Calculated properties

crystal; space group; functional; result
PbHoCuSe3; Pnma; r²SCAN; "Pb a-axis RMS displacement at 298 K 0.197 Å; √⟨u_b²⟩ of Pb at 298 K 0.179 Å; r.m.s. amplitude of thermal vibration of Pb along the c-axis at T = 298 K 0.151 Å; Ho a-axis RMS displacement at 298 K 0.095 Å; √⟨u_b²⟩ of Ho at 298 K 0.086 Å; r.m.s. amplitude of thermal vibration of Ho along the c-axis at T = 298 K 0.108 Å"
GaCsS3; P21/c, monoclinic; r2SCAN+rVV10; "S a-axis RMS displacement at 298 K 0.161 Å; √⟨u_b²⟩ of S at 298 K 0.142 Å; r.m.s. amplitude of thermal vibration of S along the c-axis at T = 298 K 0.153 Å"
CrAlGeO6; P42nm, tetragonal; r2SCAN+U; "r.m.s. amplitude of thermal vibration of O along the c-axis at T = 298 K 0.058 Å; 298 K rms displacement ⟨u_⊥c²⟩^(1/2) of oxygen atoms 0.065 Å"
Ni2NdGe2; I4/mmm, tetragonal; r²SCAN; "r.m.s. amplitude of thermal vibration of Nd along the c-axis at T = 298 K 0.083 Å; 298 K rms displacement ⟨u_⊥c²⟩^(1/2) of neodymium atoms 0.072 Å; r.m.s. amplitude of thermal vibration of Ni along the c-axis at T = 298 K 0.084 Å; 298 K rms displacement ⟨u_⊥c²⟩^(1/2) of nickel atoms 0.109 Å; r.m.s. amplitude of thermal vibration of Ge along the c-axis at T = 298 K 0.087 Å; 298 K rms displacement ⟨u_⊥c²⟩^(1/2) of germanium atoms 0.088 Å"
Bi2Ag4O5; Pnna, orthorhombic; r²SCAN; "O a-axis RMS displacement at 298 K 0.112 Å; √⟨u_b²⟩ of O at 298 K 0.143 Å; r.m.s. amplitude of thermal vibration of O along the c-axis at T = 298 K 0.121 Å"
ZnGa2O4; Imma; r²SCAN; "Zn a-axis RMS displacement at 298 K 0.070 Å; √⟨u_b²⟩ of Zn at 298 K 0.072 Å; r.m.s. amplitude of thermal vibration of Zn along the c-axis at T = 298 K 0.074 Å; Ga a-axis RMS displacement at 298 K 0.064 Å; √⟨u_b²⟩ of Ga at 298 K 0.059 Å; r.m.s. amplitude of thermal vibration of Ga along the c-axis at T = 298 K 0.060 Å"
IrCoAgF6; P-31c, trigonal; r2SCAN+U; "r.m.s. amplitude of thermal vibration of Ag along the c-axis at T = 298 K 0.114 Å; 298 K rms displacement ⟨u_⊥c²⟩^(1/2) of silver atoms 0.128 Å; r.m.s. amplitude of thermal vibration of Co along the c-axis at T = 298 K 0.154 Å; 298 K rms displacement ⟨u_⊥c²⟩^(1/2) of cobalt atoms 0.099 Å; r.m.s. amplitude of thermal vibration of Ir along the c-axis at T = 298 K 0.128 Å; 298 K rms displacement ⟨u_⊥c²⟩^(1/2) of iridium atoms 0.094 Å"
yttrium borate (YBO3); Cmcm, orthorhombic; r²SCAN; "Y a-axis RMS displacement at 298 K 0.062 Å; √⟨u_b²⟩ of Y at 298 K 0.061 Å; r.m.s. amplitude of thermal vibration of Y along the c-axis at T = 298 K 0.058 Å; B a-axis RMS displacement at 298 K 0.064 Å; √⟨u_b²⟩ of B at 298 K 0.064 Å; r.m.s. amplitude of thermal vibration of B along the c-axis at T = 298 K 0.059 Å"
LuTlSe2; R-3m, rhombohedral; r2SCAN+rVV10; "r.m.s. amplitude of thermal vibration of Tl along the c-axis at T = 298 K 0.151 Å; 298 K rms displacement ⟨u_⊥c²⟩^(1/2) of thallium atoms 0.147 Å; r.m.s. amplitude of thermal vibration of Lu along the c-axis at T = 298 K 0.101 Å; 298 K rms displacement ⟨u_⊥c²⟩^(1/2) of lutetium atoms 0.088 Å; r.m.s. amplitude of thermal vibration of Se along the c-axis at T = 298 K 0.097 Å; 298 K rms displacement ⟨u_⊥c²⟩^(1/2) of selenium atoms 0.094 Å"
Rb2S2; Immm; r2SCAN+rVV10; "Rb a-axis RMS displacement at 298 K 0.188 Å; √⟨u_b²⟩ of Rb at 298 K 0.167 Å; r.m.s. amplitude of thermal vibration of Rb along the c-axis at T = 298 K 0.161 Å; S a-axis RMS displacement at 298 K 0.191 Å; √⟨u_b²⟩ of S at 298 K 0.153 Å; r.m.s. amplitude of thermal vibration of S along the c-axis at T = 298 K 0.172 Å"
Cr2PrSi2C; P4/mmm, tetragonal; r²SCAN; "r.m.s. amplitude of thermal vibration of Pr along the c-axis at T = 298 K 0.063 Å; 298 K rms displacement ⟨u_⊥c²⟩^(1/2) of praseodymium atoms 0.063 Å; r.m.s. amplitude of thermal vibration of Cr along the c-axis at T = 298 K 0.064 Å; 298 K rms displacement ⟨u_⊥c²⟩^(1/2) of chromium atoms 0.060 Å; r.m.s. amplitude of thermal vibration of Si along the c-axis at T = 298 K 0.069 Å; 298 K rms displacement ⟨u_⊥c²⟩^(1/2) of silicon atoms 0.067 Å"
IrInO4; P21/c, monoclinic; r²SCAN; "In a-axis RMS displacement at 298 K 0.073 Å; √⟨u_b²⟩ of In at 298 K 0.071 Å; r.m.s. amplitude of thermal vibration of In along the c-axis at T = 298 K 0.065 Å; Ir a-axis RMS displacement at 298 K 0.051 Å; √⟨u_b²⟩ of Ir at 298 K 0.049 Å; r.m.s. amplitude of thermal vibration of Ir along the c-axis at T = 298 K 0.047 Å"
Ruddlesden–Popper TiLaLiO4; -; r²SCAN; "r.m.s. amplitude of thermal vibration of Li along the c-axis at T = 298 K 0.141 Å; 298 K rms displacement ⟨u_⊥c²⟩^(1/2) of lithium atoms 0.102 Å; r.m.s. amplitude of thermal vibration of La along the c-axis at T = 298 K 0.070 Å; 298 K rms displacement ⟨u_⊥c²⟩^(1/2) of lanthanum atoms 0.070 Å; r.m.s. amplitude of thermal vibration of Ti along the c-axis at T = 298 K 0.075 Å; 298 K rms displacement ⟨u_⊥c²⟩^(1/2) of titanium atoms 0.059 Å"
sodium disilicate (Na2Si2O5); P21/c, monoclinic; r²SCAN; "O a-axis RMS displacement at 298 K 0.097 Å; √⟨u_b²⟩ of O at 298 K 0.099 Å; r.m.s. amplitude of thermal vibration of O along the c-axis at T = 298 K 0.098 Å"
1T-tantalum diselenide; P-3m1, trigonal; r2SCAN+rVV10; "r.m.s. amplitude of thermal vibration of Ta along the c-axis at T = 298 K 0.088 Å; 298 K rms displacement ⟨u_⊥c²⟩^(1/2) of tantalum atoms 0.077 Å; r.m.s. amplitude of thermal vibration of Se along the c-axis at T = 298 K 0.084 Å; 298 K rms displacement ⟨u_⊥c²⟩^(1/2) of selenium atoms 0.075 Å"
GaV2O5; C2/c; r2SCAN+U; "O a-axis RMS displacement at 298 K 0.080 Å; √⟨u_b²⟩ of O at 298 K 0.085 Å; r.m.s. amplitude of thermal vibration of O along the c-axis at T = 298 K 0.100 Å"
La2TeI2; R-3m, rhombohedral; r2SCAN+rVV10; "r.m.s. amplitude of thermal vibration of La along the c-axis at T = 298 K 0.125 Å; 298 K rms displacement ⟨u_⊥c²⟩^(1/2) of lanthanum atoms 0.129 Å; r.m.s. amplitude of thermal vibration of Te along the c-axis at T = 298 K 0.130 Å; 298 K rms displacement ⟨u_⊥c²⟩^(1/2) of tellurium atoms 0.118 Å; r.m.s. amplitude of thermal vibration of I along the c-axis at T = 298 K 0.128 Å; 298 K rms displacement ⟨u_⊥c²⟩^(1/2) of iodine atoms 0.143 Å"
ZrV2Se4; Cm; r²SCAN; "Se a-axis RMS displacement at 298 K 0.083 Å; √⟨u_b²⟩ of Se at 298 K 0.081 Å; r.m.s. amplitude of thermal vibration of Se along the c-axis at T = 298 K 0.080 Å"
In3TlNa4O8; R-3m, rhombohedral; r²SCAN; "r.m.s. amplitude of thermal vibration of Na along the c-axis at T = 298 K 0.094 Å; 298 K rms displacement ⟨u_⊥c²⟩^(1/2) of sodium atoms 0.106 Å; r.m.s. amplitude of thermal vibration of Tl along the c-axis at T = 298 K 0.084 Å; 298 K rms displacement ⟨u_⊥c²⟩^(1/2) of thallium atoms 0.061 Å; r.m.s. amplitude of thermal vibration of In along the c-axis at T = 298 K 0.078 Å; 298 K rms displacement ⟨u_⊥c²⟩^(1/2) of indium atoms 0.061 Å"
Hf2Ba3O5S2; I4/mmm, tetragonal; r²SCAN; "r.m.s. amplitude of thermal vibration of Ba along the c-axis at T = 298 K 0.095 Å; 298 K rms displacement ⟨u_⊥c²⟩^(1/2) of barium atoms 0.079 Å; r.m.s. amplitude of thermal vibration of Hf along the c-axis at T = 298 K 0.060 Å; 298 K rms displacement ⟨u_⊥c²⟩^(1/2) of hafnium atoms 0.060 Å; r.m.s. amplitude of thermal vibration of O along the c-axis at T = 298 K 0.092 Å; 298 K rms displacement ⟨u_⊥c²⟩^(1/2) of oxygen atoms 0.087 Å"
LaPtSbO6; P312; r²SCAN; "r.m.s. amplitude of thermal vibration of O along the c-axis at T = 298 K 0.091 Å; 298 K rms displacement ⟨u_⊥c²⟩^(1/2) of oxygen atoms 0.083 Å"
Fe2Ba2OSe2F2; I4/mmm, tetragonal; r²SCAN; "r.m.s. amplitude of thermal vibration of Se along the c-axis at T = 298 K 0.089 Å; 298 K rms displacement ⟨u_⊥c²⟩^(1/2) of selenium atoms 0.090 Å; r.m.s. amplitude of thermal vibration of F along the c-axis at T = 298 K 0.113 Å; 298 K rms displacement ⟨u_⊥c²⟩^(1/2) of fluorine atoms 0.103 Å"
AlLi3SiO5; Pna21, orthorhombic; r²SCAN; "Li a-axis RMS displacement at 298 K 0.101 Å; √⟨u_b²⟩ of Li at 298 K 0.100 Å; r.m.s. amplitude of thermal vibration of Li along the c-axis at T = 298 K 0.107 Å; Al a-axis RMS displacement at 298 K 0.064 Å; √⟨u_b²⟩ of Al at 298 K 0.068 Å; r.m.s. amplitude of thermal vibration of Al along the c-axis at T = 298 K 0.067 Å"
Ag3GeP7; P21/m, monoclinic; r²SCAN; "Ag a-axis RMS displacement at 298 K 0.104 Å; √⟨u_b²⟩ of Ag at 298 K 0.118 Å; r.m.s. amplitude of thermal vibration of Ag along the c-axis at T = 298 K 0.104 Å; Ge a-axis RMS displacement at 298 K 0.089 Å; √⟨u_b²⟩ of Ge at 298 K 0.089 Å; r.m.s. amplitude of thermal vibration of Ge along the c-axis at T = 298 K 0.087 Å"
ordered SrCd0.5Zn0.5OS; P3m1, trigonal; r²SCAN; "r.m.s. amplitude of thermal vibration of Sr along the c-axis at T = 298 K 0.113 Å; 298 K rms displacement ⟨u_⊥c²⟩^(1/2) of strontium atoms 0.088 Å; r.m.s. amplitude of thermal vibration of Cd along the c-axis at T = 298 K 0.100 Å; 298 K rms displacement ⟨u_⊥c²⟩^(1/2) of cadmium atoms 0.116 Å; r.m.s. amplitude of thermal vibration of Zn along the c-axis at T = 298 K 0.092 Å; 298 K rms displacement ⟨u_⊥c²⟩^(1/2) of zinc atoms 0.111 Å"
InCd2AgSe4; I-42m, tetragonal; r2SCAN+rVV10; "r.m.s. amplitude of thermal vibration of Ag along the c-axis at T = 298 K 0.195 Å; 298 K rms displacement ⟨u_⊥c²⟩^(1/2) of silver atoms 0.192 Å; r.m.s. amplitude of thermal vibration of Cd along the c-axis at T = 298 K 0.156 Å; 298 K rms displacement ⟨u_⊥c²⟩^(1/2) of cadmium atoms 0.153 Å; r.m.s. amplitude of thermal vibration of In along the c-axis at T = 298 K 0.126 Å; 298 K rms displacement ⟨u_⊥c²⟩^(1/2) of indium atoms 0.134 Å"
SrSiN2; P21/c, monoclinic; r²SCAN; "Sr a-axis RMS displacement at 298 K 0.092 Å; √⟨u_b²⟩ of Sr at 298 K 0.086 Å; r.m.s. amplitude of thermal vibration of Sr along the c-axis at T = 298 K 0.092 Å; Si a-axis RMS displacement at 298 K 0.072 Å; √⟨u_b²⟩ of Si at 298 K 0.070 Å; r.m.s. amplitude of thermal vibration of Si along the c-axis at T = 298 K 0.066 Å"
PdCoZnO4; Imma, orthorhombic; r2SCAN+U; "Pd a-axis RMS displacement at 298 K 0.058 Å; √⟨u_b²⟩ of Pd at 298 K 0.052 Å; r.m.s. amplitude of thermal vibration of Pd along the c-axis at T = 298 K 0.056 Å; O a-axis RMS displacement at 298 K 0.077 Å; √⟨u_b²⟩ of O at 298 K 0.071 Å; r.m.s. amplitude of thermal vibration of O along the c-axis at T = 298 K 0.075 Å"
alpha-SnS; Pnma; r2SCAN+rVV10; "Sn a-axis RMS displacement at 298 K 0.122 Å; √⟨u_b²⟩ of Sn at 298 K 0.110 Å; r.m.s. amplitude of thermal vibration of Sn along the c-axis at T = 298 K 0.132 Å; S a-axis RMS displacement at 298 K 0.117 Å; √⟨u_b²⟩ of S at 298 K 0.106 Å; r.m.s. amplitude of thermal vibration of S along the c-axis at T = 298 K 0.124 Å"
ZnSiAsP; I212121, orthorhombic; r²SCAN; "As a-axis RMS displacement at 298 K 0.080 Å; √⟨u_b²⟩ of As at 298 K 0.081 Å; r.m.s. amplitude of thermal vibration of As along the c-axis at T = 298 K 0.080 Å; P a-axis RMS displacement at 298 K 0.080 Å; √⟨u_b²⟩ of P at 298 K 0.080 Å; r.m.s. amplitude of thermal vibration of P along the c-axis at T = 298 K 0.081 Å"
CaInBr3; Cmcm; r2SCAN+rVV10; "Br a-axis RMS displacement at 298 K 0.150 Å; √⟨u_b²⟩ of Br at 298 K 0.175 Å; r.m.s. amplitude of thermal vibration of Br along the c-axis at T = 298 K 0.169 Å"
gamma-MoC; P-6m2; r²SCAN; "r.m.s. amplitude of thermal vibration of Mo along the c-axis at T = 298 K 0.036 Å; 298 K rms displacement ⟨u_⊥c²⟩^(1/2) of molybdenum atoms 0.039 Å; r.m.s. amplitude of thermal vibration of C along the c-axis at T = 298 K 0.055 Å; 298 K rms displacement ⟨u_⊥c²⟩^(1/2) of carbon atoms 0.057 Å"